Simulation summary

When oxygen vacancy with incorporated sulfur near the interface between amorphous Al2O3 and the amorphous InGaZnO4 beneath it (5.1 Å from interface 1 on the amorphous Al2O3 side) is calculated with r²SCAN (remark: one site in one model; includes a wider rearrangement of the stack; the same calculation in HSE06 missed its lab check), the +4/+2 trap level above the valence band edge of amorphous InGaZnO4 is 0.64 eV.

We ran TASK on a near-interfacial (V_O + NH) defect in a-SiO2/a-InGaZnO4 heterostructure model 2 (0.5 Å from interface 1 on the amorphous InGaZnO4 side) (remark: one site in one model; one charge is only metastable; the glass itself may hold the carrier; the passivant doesn't stay bonded at the defect; includes a wider rearrangement of the stack; the same calculation in HSE06 missed its lab check) and found that its +3/+1 trap level above the valence band edge of amorphous InGaZnO4 is -0.23 eV and its +2/+1 trap level above the valence band edge of amorphous InGaZnO4 is -0.63 eV.